Calculated properties

[transition-state theory on HSE06-D3(BJ)//r2SCAN+rVV10] amorphous HfO2 surface with an OH density of 6.7 nm⁻², reaction O-H* + Hf(NEtMe)4 → O-Hf(NEtMe)3* + HNEtMe (Hf(NEtMe)4 = tetrakis(ethylmethylamido)hafnium) at a full inhibitor layer of butanethiol (bound by BuSH + OH* → C4H9S* + H2O; 3.3 per nm²), A = 1.19 nm², P = 10 Pa (remark: not checked against measurements; from a constrained structure, not a true saddle; one patch of a glass that a learned potential made; with estimated vibrations): log10 of the rate constant of the reaction from the adsorbed state in s⁻¹ (250 °C) = -4.5
[transition-state theory on rev-vdW-DF2//r2SCAN+rVV10] amorphous SiO2 surface with an OH density of 4.1 nm⁻², reaction O-[C3H9Si]* + Ir(acac)3 → O-Ir(acac)2* + [C3H9Si]acac (Ir(acac)3 = tris(acetylacetonato)iridium) at a full inhibitor layer of (dimethylamino)trimethylsilane (bound by SiMe3(NMe2) + H* → SiC3H9* + C2H7N; 2.8 per nm²), less one molecule per cell,, A = 1.45 nm², P = 10 Pa (remark: not checked against measurements; a higher saddle may lie on the way; one patch of a glass that a learned potential made; the slab has a lower form; with estimated vibrations): log10 of the rate constant of the reaction from the adsorbed state in s⁻¹ (250 °C) = -21.7
[transition-state theory on optB88-vdW//r2SCAN+rVV10] amorphous Ta2O5 surface with an OH density of 4.7 nm⁻², reaction O-H* + HfCl4 → O-HfCl3* + HCl at a full inhibitor layer of butylphosphonic acid (bound by BuPO3H2 + OH* → PC4H10O3* + H2O; 4.7 per nm²), less one molecule per cell,, A = 1.27 nm², P = 10 Pa (remark: not checked against measurements; an unconfirmed saddle; one patch of a glass that a learned potential made; the reference layer relaxed to a lower form; the slab has a lower form; with estimated vibrations): log10 of the rate constant of the reaction from the adsorbed state in s⁻¹ (250 °C) = -7.9
[transition-state theory on rev-vdW-DF2//r2SCAN+rVV10] bare Ru(0001), reaction Hf(NMe2)4 → Hf(NMe2)3* + NMe2* (Hf(NMe2)4 = tetrakis(dimethylamido)hafnium) at a full inhibitor layer of butanoic acid (bound by nPrCOOH → C4H7O2* + ½ H2; 6.3 per nm²), 1.57 nm² cell, gas at 10 Pa (remark: not checked against measurements; a structure isn't fully relaxed; a surface atom is drawn up, over an unknown barrier; from a constrained structure, not a true saddle; the inhibitors move aside, over an unknown barrier; with estimated vibrations): log10 of the rate constant of the reaction from the adsorbed state in s⁻¹ (250 °C) = -60.3
[transition-state theory on rev-vdW-DF2//r2SCAN+rVV10] bare W(110) surface, reaction [CH2O]* + Ru(EtCp)2 → EtCp* + [CH2O]Ru(EtCp)* (Ru(EtCp)2 = bis(ethylcyclopentadienyl)ruthenium) at a full inhibitor layer of trimethoxy(propyl)silane (bound by Si(nPr)(OMe)3 → SiC5H13O2* + CH2O* + ½ H2; 2.0 per nm²), A = 1.48 nm², P = 10 Pa (remark: not checked against measurements; from a constrained structure, not a true saddle; with estimated vibrations): log10 of the rate constant of the reaction from the adsorbed state in s⁻¹ (250 °C) = -39.4
[transition-state theory on HSE06-D3(BJ)//r2SCAN+rVV10] amorphous Si2N2O surface terminated with 1.7 NH2, 3.4 OH and 3.4 NH groups per nm², reaction O-H* + Ge2H6 → O-GeH3* + GeH4, A = 1.18 nm², P = 10 Pa (remark: r2SCAN+rVV10 missed its lab check on sticking probabilities; a lower path may exist; its edge-sharing tetrahedra may be unusually reactive; one patch of a glass that a learned potential made; the saddle may be that of another motion; the slab has a lower form; with estimated vibrations): log10 of the rate constant of the reaction from the adsorbed state in s⁻¹ (250 °C) = -5.2
[transition-state theory on rev-vdW-DF2//r2SCAN+rVV10] bare TiN(100), reaction RuCp2 → C10H9Ru* + H* (by C-H scission, on the surface's metal atoms; RuCp2 = bis(cyclopentadienyl)ruthenium) at a full inhibitor layer of acetic acid (bound by AcOH → C2H3O2* + ½ H2; 5.6 per nm²), 1.78 nm² cell, gas at 10 Pa (remark: not checked against measurements; from a constrained structure, not a true saddle; with estimated vibrations): log10 of the rate constant of the reaction from the adsorbed state in s⁻¹ (250 °C) = -35.2
[transition-state theory on rev-vdW-DF2//r2SCAN+rVV10] bare Cu(111), reaction HfCp(NMe2)3 → Hf(C5H5)(NMe2)2* + NMe2* (HfCp(NMe2)3 = (cyclopentadienyl)tris(dimethylamido)hafnium) at a full inhibitor layer of ethanol (bound by EtOH → C2H5O* + ½ H2; 4.7 per nm²), 1.48 nm² cell, gas at 10 Pa (remark: not checked against measurements; a surface atom is drawn up, over an unknown barrier; an unconfirmed saddle; includes a rearrangement of the surface; the inhibitors move aside, over an unknown barrier; with estimated vibrations): log10 of the rate constant of the reaction from the adsorbed state in s⁻¹ (250 °C) = -2.0
[transition-state theory on rev-vdW-DF2//r2SCAN+rVV10] bare Mo(110) surface, reaction [C4H9O3P]H* + Ru(EtCp)2 → [C4H9O3P]Ru(EtCp)* + EtCpH (Ru(EtCp)2 = bis(ethylcyclopentadienyl)ruthenium) at a full inhibitor layer of butylphosphonic acid (bound by BuPO3H2 → PC4H10O3* + ½ H2; 5.9 per nm²), less one molecule per cell,, A = 1.54 nm², P = 10 Pa (remark: not checked against measurements; from a constrained structure, not a true saddle; the reference layer relaxed to a lower form; with estimated vibrations): log10 of the rate constant of the reaction from the adsorbed state in s⁻¹ (250 °C) = -50.6
[transition-state theory on ωB97M-V//r2SCAN+rVV10] amorphous Si3N4 with 4.3 NH2 and 4.3 NH per 100 Å² of surface, reaction N-H* + MoO2Cl2 → N-MoO2Cl* + HCl at a full inhibitor layer of 1,2-ethanedithiol (bound by ethanedithiol + NH2* → C2H5S2* + NH3; 3.4 per nm²), less one molecule per cell,, A = 1.16 nm², P = 10 Pa (remark: not checked against measurements; an unconfirmed saddle; its edge-sharing tetrahedra may be unusually reactive; one patch of a glass that a learned potential made; the reference layer relaxed to a lower form; the slab has a lower form; with estimated vibrations): log10 of the rate constant of the reaction from the adsorbed state in s⁻¹ (400 °C) = 5.9
[transition-state theory on HSE06-D3(BJ)//r2SCAN+rVV10] amorphous Al2O3 surface with an OH density of 7.2 nm⁻², reaction EtOH → OEt* + H* (by O-H scission; EtOH = ethanol), A = 1.11 nm², P = 10 Pa (remark: r2SCAN+rVV10 missed its lab check on sticking probabilities; one patch of a glass that a learned potential made; the slab has a lower form; with estimated vibrations): log10 of the rate constant of the reaction from the adsorbed state in s⁻¹ (250 °C) = 8.6
[transition-state theory on ωB97M-V//r2SCAN+rVV10] H-terminated Si(100)-(2×1), one H per surface dimer atom, reaction Hf(MeCp)2Me2 → Hf(MeCp)2Me* + Me* (opening one of the surface's Si-Si bonds; Hf(MeCp)2Me2 = dimethylbis(methylcyclopentadienyl)hafnium), A = 1.18 nm², P = 10 Pa (remark: r2SCAN+rVV10 missed its lab check on sticking probabilities; a lower path may exist; a structure isn't fully relaxed; crowded by its periodic images; with estimated vibrations): log10 of the rate constant of the reaction from the adsorbed state in s⁻¹ (250 °C) = -7.9